thermal ALD of Cu on Cu(111) from Cu(dmap)2, then (CH3)3CNH2 (doses: 10 Pa for 2 s then 100 Pa for 10 s, with 5 s purges, dmap: 1-dimethylamino-2-propoxide) was studied in a mean-field microkinetic model on r²SCAN+rVV10//rev-vdW-DF2 (worse than guessing on published processes) (remark: this model missed its lab check; deposition by the precursor itself is probably false at low temperatures; the precursor already loosens a ligand as it lands; the model has no sink for the precursor's carbon, so any that stays limits growth; unlimited, CVD-like growth from an endless supply of gas, with solid C favoured), where its net growth per cycle of copper at a deposition temperature of 400 °C equals 120000 atoms/nm².